In$_{4}$S$_{3}$Se$_{3}$(100) surface in C2, monoclinic, thickness t = 4.9 Å by TM → ionization energy 6.04 eV
Nb$_{6}$FeAs$_{2}$(10$\bar{1}$0) surface in P$\bar{6}$2m, hexagonal, thickness t = 6.1 Å by r²SCAN → density of states within about 0.2 eV of the Fermi level 0.846 states/eV per atom